Simulation summary

Calculations on half-Heusler CoSbZr with PET-OMat-S (machine-learned potential) yield a volume of 18.9 Å³/atom.